Computed values

alpha-SrSiO3 (space group C2/c), -1.5% biaxial strain in the (010) plane | r2SCAN | maximum distance from Si to its first-shell neighbors: 1.671 Å | out-of-plane strain ε<sub>⊥</sub> for the (010) orientation: 1.486 %
Zn<sub>2</sub>CoFeV<sub>8</sub> (space group I4/mmm) | PET-OMat-S (machine-learned potential) | atomic volume: 13.2 Å³/atom
Mn<sub>2</sub>WMgB<sub>4</sub> (space group Pmmm) | HISS | atomic volume: 9.2 Å³/atom
IrRhSi2 (space group P21/m), +1% biaxial strain in the (010) plane, other dimensions held | OFR2 | energy relative to the unstrained structure: 4.634 meV per atom | average in-plane normal stress (+ tensile, − compressive): 5.534 GPa
C5H4F2OS2 (space group C2/c), +1.5% biaxial strain in the (100) plane, other dimensions held | r2SCAN+D3(BJ) (remark: doubtful) | harmonic average of the effective mass of holes over crystal directions: 3.910 m_0
MnLaGe (space group P4/nmm), -2% [001] uniaxial strain | BEEF-vdW | computed band-gap energy: 0.00 eV
ScCaSb<sub>2</sub> (space group I4/mmm), (001) plane strained biaxially by +2.4% | rMS-RPBEl | DOS near E<sub>F</sub> (about ±0.2 eV): 0.671 states/eV per atom
Cd4AgAl3 (space group P4/mmm) | r2SCAN | enthalpy of formation: 0.13 eV atom⁻¹
PbInCo<sub>2</sub>Ir<sub>2</sub>Hf<sub>2</sub> (space group P-4m2) | LDA | computed band-gap energy: 0.00 eV
AuNa<sub>5</sub>Cl<sub>4</sub> (space group C2/m) | r2SCAN | enthalpy of formation: -1.69 eV atom⁻¹
lithium bismuthate (space group R3c), fixed LiNbO<sub>3</sub> cell | PBEsol (remark: without LO-TO splitting) | top zone-centre optical mode: 669 cm⁻¹
KPH (space group P1), +3% [100] uniaxial strain | r2SCAN | atomic volume: 25.7 Å³/atom
SnMo<sub>3</sub>Nb<sub>3</sub>Ge (space group R3) | vdW-DF3-opt1 | DOS near E<sub>F</sub> (about ±0.2 eV): 0.412 states/eV per atom
Al<sub>3</sub>NiRhPt (space group P4mm), +1.2% [110] uniaxial strain | BLYP | DOS near E<sub>F</sub> (about ±0.2 eV): 0.402 states/eV per atom
AcLaBa<sub>2</sub>O<sub>4</sub>Br<sub>2</sub> (space group Amm2) | r2SCAN | median of the energy distribution of optical transitions: 8.569 eV
RaLi<sub>2</sub>SiSe<sub>4</sub> (space group I-42m) | MS0 | atomic volume: 26.2 Å³/atom